First-principles data

| Crystal | Case | Theory | Remark | net Bader charge of the lanthanum atom under attack [e] | Partial charge (Bader) on the leaving O [e] | Bader charge of the oxygen from the molecule [e] | Bader charge of the transferred hydrogen [e] |
|---|---|---|---|---|---|---|---|
| glassy La2Si2O7 | reaction La-O + H2O → La-OH + H-O of one molecule with one La-O bond, at one 2.75 Å bond picked for a low transition state, with the attacked La bonded to 8 O, and the leaving O to 1 Si and 2 La at angles of 92° and 98° to the bond, at the transition state | r2SCAN+rVV10 | a learned potential made the glass; other bonds change too; the attacked bond doesn't fully break; the product is barely a minimum | 2.22 | -1.52 | -1.32 | 0.62 |
| glassy LaAlO3 | reaction La-O + H2O → La-OH + H-O of one molecule with one La-O bond, at one 2.5 Å bond picked for a low transition state, with the attacked La bonded to 6 O, and the leaving O to 1 Al and 3 La at angles of 91°, 111° and 141° to the bond, in the product | r2SCAN+rVV10 | a learned potential made the glass; other bonds change too; the attacked bond doesn't fully break | 2.18 | -1.35 | -1.36 | 0.61 |